{"formula": "clean (10-10) surface of GaN", "case": "surface Ga atom (bonded to 3 N, and to O of the adsorbate; level with the adsorbate-free surface's top heavy atom) beside intact adsorbed AlMe2(OiPr), surface coverage 1.01 nm⁻²", "xc": "r2SCAN+rVV10", "remark": "at best metastable, as a reacted form is lower", "Ga-N bond length (min) [Å]": 1.86, "max. Ga-N bond distance [Å]": 1.96, "surface–adsorbate Ga–O bond length [Å]": 1.93}